At the PBEsol on rescaled r2SCAN geometries level, a free-standing [100] nanowire (d = 0.78 nm) of titanium disilicide [#63] (12 atoms per unit cell, composition Ti4Si8) shows a maximum magnetic moment per atomic site of 0.47 Bohr magnetons, a minimum atomic magnetic moment m_min (negative when opposite to the largest moment) of -0.08 Bohr magnetons and a sum of local magnetic moments per 12-atom cell of 0.27 Bohr magnetons.

At the DFT-PBEsol level, decohesion at a (0001) layer of platinum atoms substituting for cobalt in cobalt [#194] (Pt areal density 4.78 nm⁻², i.e. 1 per 4 in-plane primitive cells, uncharged cell, interlayer spacing 1.98 Å at the cut) shows a largest local moment μ_max for a cleavage gap opened by 0.25 Å without relaxation of 1.75 Bohr magnetons, a largest local moment μ_max for a cleavage gap opened by 0.45 Å without relaxation of 1.76 Bohr magnetons, a largest local moment μ_max for a cleavage gap opened by 0.52 Å without relaxation of 1.77 Bohr magnetons, a largest local moment μ_max for a cleavage gap opened by 0.65 Å without relaxation of 1.77 Bohr magnetons, a largest local moment μ_max for a cleavage gap opened by 0.9 Å without relaxation of 1.78 Bohr magnetons and a largest local moment μ_max for a cleavage gap opened by 1.4 Å without relaxation of 1.78 Bohr magnetons.

At the DFT (r2SCAN) level, cleavage along the (01-12) plane of silica [#152] (α-quartz structure, cleaved between atomic planes 0.23 Å apart, O-terminated on one side and Si-terminated on the other) (remark: may depend on the slab's thickness; the indices depend on the axes' setting, which may be turned 180° about c from the usual one) shows a max. atomic magnetic moment (rigid cleavage, fully separated) of 0.73 Bohr magnetons.